First-principles data

Task: estimate the PBEsol result for Na2CaSnCl6 [R3].
Answer: Θ_D (elastic) 206.9 K

Task: estimate the HSE06 result for tetragonal Pb3S2Se [I4/mmm] (under 1 GPa pressure).
Answer: calculated minimum direct energy gap 0.744 eV

Q: What does PBEsol give for Pd2PtSn [P4/mmm] (remark: without LO-TO splitting)?
A: The highest optical phonon frequency at Γ is 201 1/cm.

Q: What does SevenNet-l3i5+D3(BJ) (machine-learned potential) give for tetragonal SrNbNO2 [I4cm] (remark: without LO-TO splitting)?
A: The highest optical phonon frequency at Γ is 890 1/cm.

Q: What does r2SCAN+D3(BJ) give for hexagonal HgP2 [P63/mmc]?
A: The lowest optical phonon frequency at Γ (imaginary shown as negative) is 14.84 1/cm.

Q: What does PBEsol give for tetragonal CdPbGe2P4 [I-4]?
A: The ΔH_f is 0.1 eV/atom.

Q: What does SevenNet-l3i5 (machine-learned potential) give for monoclinic AlInPSb [Cm]?
A: The speed of sound (longitudinal, polycrystalline) is 4.475 km/s, the v_t (polycrystal) is 2.388 km/s and the Θ_D (elastic) is 261.8 K.

Task: estimate the HSE06+D3(BJ) result for orthorhombic RuNO2F6 [Cmmm] (under 1.5 GPa pressure).
Answer: net spin moment 0.3 μB per atom